First-principles data

perovskite BaTiO₃:Sn (7 Sn_Ti per 8 f.u.), one quasi-random cell, stress-free, space group Pm-3m by r²SCAN+rVV10 (remark: not checked against measurements) => Sn-site ECoN 6, largest deviation of Sn from its ideal lattice site 0.00 angstrom, mean bond distance around Ti 1.997 angstrom, smallest nearest-neighbor distance around Ti 1.997 angstrom, Ti-site ECoN 6, largest deviation of Ti from its ideal lattice site 0.00 angstrom
AlN(0001), with OH on three in four of the top Al atoms and H2O on the rest, band of the O-H stretch of weakly hydrogen-bonded OH bonded to Al (the lower in wavenumber of 2 such; 5 modes per cell), 1.0 nm² cell by rev-vdW-DF2 (remark: the slab has an unscreened polarization field) => average length of the bonds undergoing the stretching vibration 0.979 angstrom
reaction in water with H₂O and Si(OH)₃(NHSi(OH)₃) as reactants and Si(OH)₃(NH₂) and Si(OH)₄ as products, in pure water, 1 M undissociated molecules, continuum solvation only by r²SCAN-D4/SMD//B3LYP-D4 (remark: checked against only a few measurements) => free energy of reaction ΔGr (T = 25 °C) -42.6 kJ mol⁻¹
amorphous In-Ga-Zn oxide (In:Ga:Zn = 3:1:2), O atom (bonded to 1 In, 2 Ga and 1 Zn at 1.94 to 2.19 Å), defect-free, quenched sample 2 by HSE06 on r²SCAN geometries (remark: such values missed their lab check; a learned potential made the glass) => ¹⁷O C_Q -3.32 MHz
amorphous Ga-Zn oxide (Ga:Zn = 1:5), O atom (bonded to 1 Ga and 3 Zn; 3.42 Å from the defect) at an O vacancy holding one H (charge +1; as H on metal; the missing O was bonded to 2 Ga and 1 Zn; nearest metals Ga at 1.7 Å, Zn at 1.8 Å, Ga at 3.0 Å, Zn at 3.5 Å and Zn at 3.5 Å) by LAK on r²SCAN geometries (remark: such values missed their lab check; a learned potential made the glass; includes a lasting rearrangement of the glass) => ¹⁷O C_Q 2.58 MHz
IGZO in P2/m, Oᵢ-Hᵢ pair, ordered cation arrangement, net magnetization 1 μB (q = 0), 0 μB (q = -1) by HISS (remark: one charge is never the lowest (negative U); such values missed their lab check) => vertical emission energy for radiative electron capture at charge state 0 0.33 eV, vertical defect-to-conduction-band transition energy, initial charge -1 3.55 eV, Eem for hole capture at q = -1 (vertical, if radiative) 0.49 eV, vertical optical transition energy for hole ionization at q = 0 3.71 eV
reaction Ni(tmeda)Cl* → NiCl* + tmeda* on Ni/Si-terminated NiSi(111), tmeda: tetramethylethylenediamine by harmonic transition-state theory on RPBE//rev-vdW-DF2 => log10 of the rate constant of the forward reaction in s⁻¹ at 200 °C 11.5, log10 of the rate constant of the forward reaction in s⁻¹ at 300 °C 12.0, log10 of the rate constant of the forward reaction in s⁻¹ at 400 °C 12.3, log10 of the backward rate constant in site⁻¹ s⁻¹ at 300 °C and unit coverages 10.1
alpha-quartz silica, Mg_Si-B_Si pair, charge -2, spin 1/2, about C1 symmetry, nucleus: Mg with 4 O at 1.87 to 2.00 Å, part of the defect, 2.0 Å from the atom with the most spin by DD-PBE0 on HSE06 geometries => magnesium-25 quadrupole coupling constant eQV_zz/h 10.1 MHz, Voronoi spin population of the atom -0.001 electrons
uncovered Ru(0001) substrate, one impact of a neutral 25 eV H atom, perpendicular incidence, nominal impact point 0.1 Å from the topmost Ru, incidence axis 0.10 Å from Ru in the top layer and 1.48 Å from Ru 2.0 Å below that layer, Ts = 0 K, depth zero at the host's topmost atom and increasing into the bulk by r²SCAN molecular dynamics (remark: the pseudopotentials make the closest collision's repulsion too high; one trajectory, not a mean; leaves out the loss to the electrons, which may be larger) => r(projectile–nearest atom) at t = 5.3 fs 1.93 angstrom, r(projectile–nearest atom) at t = 6.2 fs 2.57 angstrom
gaseous Ga(EtCp) by ωB97M-V//PBE0-D3(BJ) => electronic ground-state spin multiplicity 1
adsorbate-free monoclinic HfO₂(-111), band of the symmetric C-H stretch of CH3 bonded to N (one mode per cell) at the reacting site after the step SiMe3(NMe2) → SiMe3* + NMe2*, simulation cell of 1.3 nm² by r²SCAN+rVV10 (remark: not checked against measurements; the product may have lower forms) => infrared intensity per cell for polarization perpendicular to the surface 13 km/mol
aqueous [FeF₂(OH)(H₂O)₃] complex, distorted octahedral, sextet by B3LYP-D4/C-PCM with no outer waters => harmonic wavenumber of the highest-frequency mode 3826 cm⁻¹
corundum (aluminum oxide), C_Al-C_Al pair, charge -4, C1 symmetry, local vibrational mode: the 5th highest of 5, mostly of atoms other than the defect's C and C by DFT (r2SCAN) => fraction of the mode's kinetic energy on one O atom 1.31 Å from the defect C atom 0.38, fractional contribution to the mode kinetic energy from an Al atom in the neighbourhood of the defect 0.23, fraction of the mode's kinetic energy on one O atom 1.44 Å from the defect C atom 0.19, fraction of the mode's kinetic energy on the other of the two defect C atoms 0.04
gas-phase reaction Al(CH3)ClI → AlI + CH3Cl by r²SCAN+rVV10//PBE0-D3(BJ) (remark: not checked against measurements) => molar reaction enthalpy at 298 K 312.4 kJ mol⁻¹
zinc-blende gallium antimonide in F-43m, Niᵢ center by hybrid DFT (HSE06) (remark: a lower state may be missing; a further charge may be stable; this method missed its lab check) => most positive thermodynamically stable charge state 1 e, lowest stable net charge 0.00 e
a-In–Ga–Zn–O with cation ratio In:Ga:Zn = 1:3:2, Ga atom (neighbours O at 1.82, 1.83 and 1.85 Å; nearest metal Ga at 2.91 Å; 1.92 Å from the defect) with the most spin in its sphere at an O vacancy (charge +1; the missing O was bonded to 2 Ga and 1 Zn; nearest metals Ga at 1.6 Å, Ga at 1.9 Å, Zn at 2.1 Å, Zn at 3.8 Å and Ga at 3.8 Å) by LAK on r²SCAN geometries (remark: not checked against measurements; a learned potential made the glass; the isotropic part lacks core polarization; this form is never the stable one in HSE06) => Ga-69 isotropic HFCC 1116 MHz, smallest-magnitude principal value of the ⁶⁹Ga hyperfine tensor 1054 MHz, ⁶⁹Ga HFC tensor principal value of intermediate magnitude 1056 MHz, largest-magnitude principal value of the ⁶⁹Ga hyperfine tensor 1239 MHz
anatase TiO₂ supercell of 8 formula units with 1 Er substituting for Ti and 1 F for O, lowest arrangement found, stress-free, space group Cmm2 by DD-PBE0 on r²SCAN+rVV10 geometries (remark: not checked against measurements; 4f levels left out) => calculated energy gap 3.66 eV
gaseous GeHI3, name: triiodogermane by ωB97M-V//ωB97X-D3(BJ) => positive-ion energy change on relaxing from the neutral's geometry (ion undergoes rearrangement) -0.53 eV, anion energy change on optimisation from the neutral molecule's geometry -1.00 eV
amorphous InZnO_x (In/Zn = 1/1), Zn atom (bonded to 5 O; 2.68 Å from the defect) at interstitial H (charge -1; as a hydroxyl; nearest metals Zn at 2.5 Å, Zn at 2.6 Å, Zn at 2.7 Å, In at 2.8 Å and Zn at 3.0 Å) by HSE06 on r²SCAN geometries (remark: such values missed their lab check; a learned potential made the glass; it may ionize in a larger cell; metals trap two of the electrons, and in HSE06 such forms are almost never as stable as charge +1; includes a lasting rearrangement of the glass) => ⁶⁷Zn quadrupolar coupling constant C_Q 24.0 MHz
Sc₃SnB in Pm-3m, r2SCAN-relaxed structure by DFT (r2SCAN) => ρ₀ × λ, isotropic constant electron mean free path 59.6 ×10⁻¹⁶ Ω m²
AlN:La (4.17 cat%), layered hexagonal structure with the layers fixed flat, 0 GPa, Al₄₆La₂N₄₈ quasirandom supercell, single configuration by r²SCAN+rVV10 => mean qB(Al) 2.52 e, mean qB(La) 1.76 e, mean qB(N) -2.49 e
free-standing (011) slab of polar orthorhombic (Pca21) Hf₀.₅Zr₀.₅O₂ with 8 cation layers, c-axis polarization, alternating hafnium and zirconium planes, H₂O uptake of 5 per 37 Å² per side by r²SCAN+rVV10 (remark: not checked against measurements; includes the effect of the field from its faces' net charge) => excess normal force per unit width per face along the 5.25 Å cell edge (positive in tension) -1.48 N/m, surface excess stress per side of the slab, at right angles to the 5.25 Å cell axis (negative if compressive) -2.85 N/m, absolute in-plane excess shear stress per surface parallel to the 5.25 Å cell edge 0.22 N/m
Si at the Σ5 (210)[001] symmetric tilt grain boundary in fcc Ir, most stable interstitial site, one solute atom per 0.83 nm² by DFT (r2SCAN) (remark: this method missed its lab check) => energy change on moving the solute from a substitutional site in bulk Ir to the segregation site -0.82 eV
ZB gallium arsenide, Cᵢ center, charge +1, spin 1/2, about C2v symmetry, nucleus: As with 1 C at 1.92 Å and 3 Ga at 2.46 to 2.61 Å, 1.92 Å from the atom with the most spin, mean of 2 alike by r²SCAN on HSE06 geometries => eQV_zz/h at the ⁷⁵As nucleus 90.1 MHz, Voronoi spin population of the atom 0.000 electrons